Computed values

According to DFT (r2SCAN), PtCoGe2 (space group P2_1/m, #11) has an ε″ (interband, 0.5 eV) of 15, an ε″ (interband, 0.75 eV) of 16, an ε″ (interband, 1 eV) of 20, an ε″ (interband, 1.25 eV) of 20, an ε″ (interband, 1.5 eV) of 25 and an ε″ (interband, 2 eV) of 22.
According to DFT (r2SCAN), Cu2Ni3Ba (space group P6/mmm, #191) has an ε″ (interband, 3 eV) of 13 and an ε″ (interband, 5 eV) of 5.4.
At the DFT (r2SCAN) level, PdRhTe (space group Pnma) shows an ε″ (interband, 3 eV) of 10 and an ε″ (interband, 5 eV) of 5.4.
At the DFT (r2SCAN) level, SnAu4Sb (space group F-43m, #216) shows an ε″ (interband, 3 eV) of 19 and an ε″ (interband, 5 eV) of 6.6.
At the DFT (r2SCAN) level, RhPtIn (space group P63/mmc) shows an ε″ (interband, 3 eV) of 9.9 and an ε″ (interband, 5 eV) of 6.2.
According to DFT (r2SCAN), TaVPt2 (space group P4/mmm) has an ε″ (interband, 3 eV) of 17 and an ε″ (interband, 5 eV) of 11.
According to DFT (r2SCAN), IrCoFeV (space group Pmmm, #47) has an ε″ (interband, 3 eV) of 24 and an ε″ (interband, 5 eV) of 7.8.
At the DFT (r2SCAN) level, Ca8P5Se (space group I-4) shows an ε″ (interband, 0.5 eV) of 17, an ε″ (interband, 0.75 eV) of 5.3, an ε″ (interband, 1 eV) of 3.7, an ε″ (interband, 1.25 eV) of 1.0, an ε″ (interband, 1.5 eV) of 0.31 and an ε″ (interband, 2 eV) of 0.11.
At the DFT (r2SCAN) level, HfAuB (space group Cmcm) shows an ε″ (interband, 0.5 eV) of 20, an ε″ (interband, 0.75 eV) of 15, an ε″ (interband, 1 eV) of 16, an ε″ (interband, 1.25 eV) of 19, an ε″ (interband, 1.5 eV) of 19 and an ε″ (interband, 2 eV) of 19.
According to DFT (r2SCAN), Be5PdRh4 (space group P4/mmm, #123) has an ε″ (interband, 0.5 eV) of 57, an ε″ (interband, 0.75 eV) of 34, an ε″ (interband, 1 eV) of 18, an ε″ (interband, 1.25 eV) of 13, an ε″ (interband, 1.5 eV) of 9.9 and an ε″ (interband, 2 eV) of 8.9.
At the DFT (r2SCAN) level, CaLa2Pt4Ge3 (space group P-4m2) shows an ε″ (interband, 0.5 eV) of 69, an ε″ (interband, 0.75 eV) of 38, an ε″ (interband, 1 eV) of 28, an ε″ (interband, 1.25 eV) of 22, an ε″ (interband, 1.5 eV) of 12 and an ε″ (interband, 2 eV) of 12.
According to DFT (r2SCAN), AlGaCuTi (space group Pmmm, #47) has an ε″ (interband, 3 eV) of 12 and an ε″ (interband, 5 eV) of 14.
According to DFT (r2SCAN), AgPd3Mg2 (space group P-3m1, #164) has an ε″ (interband, 3 eV) of 7.7 and an ε″ (interband, 5 eV) of 4.0.
At the DFT (r2SCAN) level, ordered CoGa0.5Al0.5 (space group P4/mmm, #123) shows an ε″ (interband, 3 eV) of 10 and an ε″ (interband, 5 eV) of 10.
At the DFT (r2SCAN) level, L12 InPt3 shows an ε″ (interband, 3 eV) of 14 and an ε″ (interband, 5 eV) of 7.2.
According to DFT (r2SCAN), Al2TaTi3C2 (space group P3m1, #156) has an ε″ (interband, 3 eV) of 17 and an ε″ (interband, 5 eV) of 13.
According to DFT (r2SCAN), Rh2Si (space group Pnma) has an ε″ (interband, 0.5 eV) of 78, an ε″ (interband, 0.75 eV) of 44, an ε″ (interband, 1 eV) of 41, an ε″ (interband, 1.25 eV) of 43, an ε″ (interband, 1.5 eV) of 33 and an ε″ (interband, 2 eV) of 21.
According to DFT (r2SCAN), In2Ga3 (space group Fdd2) has an ε″ (interband, 3 eV) of 8.6 and an ε″ (interband, 5 eV) of 1.7.
At the r2SCAN+rVV10 level, CuC5O2N2H3Br (space group Pmc2_1, #26) shows an ε″ (interband, 0.5 eV) of 0.54, an ε″ (interband, 0.75 eV) of 0.15, an ε″ (interband, 1 eV) of 0.03, an ε″ (interband, 1.25 eV) of 0.00, an ε″ (interband, 1.5 eV) of 0.09 and an ε″ (interband, 2 eV) of 0.85.
According to DFT (r2SCAN), Sn3AuPt4Sr2 (space group P-4m2, #115) has an ε″ (interband, 0.5 eV) of 69, an ε″ (interband, 0.75 eV) of 45, an ε″ (interband, 1 eV) of 23, an ε″ (interband, 1.25 eV) of 20, an ε″ (interband, 1.5 eV) of 17 and an ε″ (interband, 2 eV) of 10.
At the DFT (r2SCAN) level, Mg6IrCu5 (space group Cmmm) shows an ε″ (interband, 0.5 eV) of 106, an ε″ (interband, 0.75 eV) of 60, an ε″ (interband, 1 eV) of 35, an ε″ (interband, 1.25 eV) of 21, an ε″ (interband, 1.5 eV) of 16 and an ε″ (interband, 2 eV) of 14.
At the DFT (r2SCAN) level, ZnIn2 (space group I4/mcm) shows an ε″ (interband, 0.5 eV) of 212, an ε″ (interband, 0.75 eV) of 102, an ε″ (interband, 1 eV) of 72, an ε″ (interband, 1.25 eV) of 45, an ε″ (interband, 1.5 eV) of 37 and an ε″ (interband, 2 eV) of 16.
At the DFT (r2SCAN) level, Cu4LaGe2 (space group Cmmm, #65) shows an ε″ (interband, 0.5 eV) of 39, an ε″ (interband, 0.75 eV) of 30, an ε″ (interband, 1 eV) of 25, an ε″ (interband, 1.25 eV) of 16, an ε″ (interband, 1.5 eV) of 16 and an ε″ (interband, 2 eV) of 14.
According to DFT (r2SCAN), Cu11Ca3 (space group Immm, #71) has an ε″ (interband, 0.5 eV) of 79, an ε″ (interband, 0.75 eV) of 56, an ε″ (interband, 1 eV) of 29, an ε″ (interband, 1.25 eV) of 19, an ε″ (interband, 1.5 eV) of 13 and an ε″ (interband, 2 eV) of 8.9.